Sr5N2S2 (space group C2/m) was studied in SevenNet-0+D3(BJ) (machine-learned potential), where its K0 equals 42 GPa.

NbTa3Si2 (space group Fmm2) was studied in DFT-PBEsol, where its K0 equals 222 GPa.

Rb2NaIrCl6 (space group Fm-3m) was studied in vdW-DF3-opt2, where its K0 equals 28 GPa.

Within PET-OMat-S (machine-learned potential), HfTa3Cr8 (space group P-4m2) is found to have a K0 of 233 GPa.

HfTaGaC (space group P-3m1) was studied in PET-MAD-S 1.6 (machine-learned potential), where its K0 equals 160 GPa.

Within DFT-PBEsol, Mg6AlSn (space group P4/mmm) is found to have a K0 of 47 GPa.

Within SG4, ZrTi3Ag4In4 (space group P-43m) is found to have a K0 of 100 GPa.

Within DFT-PBEsol, Ti3Ir2PdGaAl2 (space group Amm2) is found to have a K0 of 182 GPa.

Within DFT-r2SCAN, Si5C3SnGe (space group Cm) is found to have a K0 of 116 GPa.

KCaSb (space group P4/nmm) was studied in DFT-PBEsol, where its K0 equals 20 GPa.

Within DFT-PBEsol, ordered Cd0.5Zn0.5Sn0.5Ge0.5Se2 (space group Pm) is found to have a K0 of 31 GPa.

ZrPt2S5Se (space group P3m1) was studied in rVV10, where its K0 equals 47 GPa.